Simulation summary

r²SCAN gives a neutral Y$_\text{i}$ center in Y$_{2}$TaNbSi$_{2}$ in P$\bar{4}$m2 (supercell size: 24 atoms, reference: pure elements) a ΔE$_{f}$ of 3.79 eV.
GGA-PBEsol predicts that the CmCl$_{3}$ (0001) surface in P6$_{3}$/m (t$_{film}$ = 10.3 Å) has a CBM depth below vacuum of 4.37 eV.